First-principles data

When a neutral Ga interstitial in MgAu8Ga2 (P-1) (33-atom cell) is calculated with DFT-r2SCAN, the DOS within ~0.4 eV of E_F is 0.266 states/eV per atom.
We ran r²SCAN+SOC on Ir2Ni5Ga (Fmmm) and found that its DOS within ~0.4 eV of E_F is 1.237 states/eV per atom.
We ran DFT-PBEsol on Ag substituting for Pd (next to 1 Bi, 7 Pd and 3 Se) in Pd4BiSe (C2/m) (1 in 16) and found that its DOS within ~0.4 eV of E_F is 0.483 states/eV per atom.
When a neutral N vacancy (site 1 of 3) in AlB3N3As (Pm) (32-atom cell) is calculated with DFT-r2SCAN, the DOS within ~0.4 eV of E_F is 0.115 states/eV per atom.
We ran HSE12s on a Pd_Al center in B20 AlPt (P213) (substituted fraction x = 1/16) and found that its DOS within ~0.4 eV of E_F is 0.280 states/eV per atom.
We ran HSE12 on a neutral Sc-on-In antisite in Sc3Pt4In (R-3m) (32-atom cell) and found that its DOS within ~0.4 eV of E_F is 0.391 states/eV per atom.
We ran DFT-HSE06 on Sr3CaAl8 (P3m1) and found that its DOS within ~0.4 eV of E_F is 0.409 states/eV per atom.
When a La_Sc center in orthorhombic AlPd5Sc2 (Pbam) (substituted fraction x = 1/8) is calculated with DFT-r2SCAN, the DOS within ~0.4 eV of E_F is 0.482 states/eV per atom.